First-principles data

formula	symmetry	system	theory	result	experimental value
delafossite LaCuO2	-	-	PBE	lattice constant a 3.866 Å; lattice constant c 17.03 Å	a = 3.833, c = 17.092 Å (delafossite)
S1 Se1 Sn1	#156	isolated sheet, 1 ML	PBE+D3(BJ)	cleavage energy 0.34 J/m2	-